DD-PBE0 on HSE06 geometries gives a Zn–Al defect pair (Zn(Ga)–Al(Ga)) in wurtzite gallium(III) nitride (No. 186) (charge 0, spin 1/2, about C1 symmetry, nucleus: Ga with 4 N at 1.93 to 1.96 Å, 1.95 Å from the atom with the most spin, the highest in isotropic coupling's size of 3 such) a CQ(⁶⁹Ga) of 12.5 MHz and a Voronoi spin population of the atom of -0.005 electrons.